The (10-12) surface of TiVB4 (P6/mmm) was studied in RPBE, where its hydrogen adsorption energy calculated with the RPBE functional equals -0.67 eV.

The (0001) facet of Hf2 Pd3 Zn1 (P-3m1, No. 164) was studied in RPBE, where its hydrogen adsorption energy calculated with the RPBE functional equals -0.11 eV.

The (010) facet of Ga1 Ge1 Hf1 (Cmcm, No. 63) was studied in RPBE, where its hydrogen adsorption energy calculated with the RPBE functional equals 0.37 eV.

Within RPBE, the (0001) facet of Ga4 Li1 Mg1 (P-3m1, No. 164) (remark: relaxed again to a volume 9% larger than its try's) is found to have a hydrogen adsorption energy calculated with the RPBE functional of 0.19 eV.

As3 Ge1 In1 Zn1 (Cm, No. 8) was studied in RPBE (remark: −0.27 eV on another face), where its hydrogen adsorption energy calculated with the RPBE functional equals 0.30 eV.

Within RPBE, the (20-1) facet of Co1 Si3 Zr3 (C2/m, No. 12) is found to have a hydrogen adsorption energy calculated with the RPBE functional of -0.58 eV, a RPBE-calculated adsorption energy E_ads for OH of -1.666 eV and a RPBE-calculated ΔE_ads(H) − ΔE_ads(OH) of 1.09 eV.

C1 Hf6 (P-31m, No. 162) was studied in RPBE (remark: −1.01 eV on another face), where its hydrogen adsorption energy calculated with the RPBE functional equals -0.76 eV.

Within RPBE, the (511) facet of Ni2 Pt3 (Cmmm, No. 65) (slab: large) is found to have a hydrogen adsorption energy calculated with the RPBE functional of -0.39 eV, a sulfur adsorption energy calculated with the RPBE functional of -1.507 eV and a RPBE adsorption energy difference E_ads(H) − E_ads(S) of 1.12 eV.

Within RPBE, wurtzite MgTe is found to have a hydrogen adsorption energy calculated with the RPBE functional of 1.70 eV.

Within RPBE, the (101) facet of Mg1 Pd14 Sn1 (P4/mmm, No. 123) is found to have a hydrogen adsorption energy calculated with the RPBE functional of -0.47 eV, an oxygen adsorption energy calculated with the RPBE functional of 1.06 eV and a RPBE adsorption energy difference E_ads(H) − E_ads(O) of -1.53 eV.

Within RPBE, the (10-10) facet of B1 Ge3 Ta5 (P6_3/mcm, No. 193) is found to have a hydrogen adsorption energy calculated with the RPBE functional of -0.857 eV, a RPBE-calculated adsorption energy E_ads for CO of -1.47 eV and a RPBE-calculated ΔE_ads(H) − ΔE_ads(CO) of 0.61 eV.

Within RPBE, the (10-10) facet of Al3 Hf2 Zn1 (P6_3/mmc, No. 194) (slab: large) is found to have a hydrogen adsorption energy calculated with the RPBE functional of -0.778 eV.

The (0001) facet of Cu1 Ir1 (R-3m, No. 166) was studied in RPBE, where its hydrogen adsorption energy calculated with the RPBE functional equals -0.41 eV, its RPBE-calculated adsorption energy E_ads for CO equals -1.716 eV and its RPBE-calculated ΔE_ads(H) − ΔE_ads(CO) equals 1.31 eV.

Within RPBE, Cu8Ag (I4/mmm) (remark: relaxed again to a volume 8% larger than its try's) is found to have a hydrogen adsorption energy calculated with the RPBE functional of 0.04 eV and a RPBE-calculated adsorption energy E_ads for OH of 0.13 eV.

Within RPBE, the (101) facet of K1 Pb4 Se5 (C2/m, No. 12) (remark: relaxed again to a volume 10% larger than its try's) is found to have a hydrogen adsorption energy calculated with the RPBE functional of -0.42 eV.

The (010) facet of Ga2 Pd8 Te1 (Imma, No. 74) (slab: large) was studied in RPBE, where its hydrogen adsorption energy calculated with the RPBE functional equals -0.46 eV, its sulfur adsorption energy calculated with the RPBE functional equals -1.432 eV and its RPBE adsorption energy difference E_ads(H) − E_ads(S) equals 0.97 eV.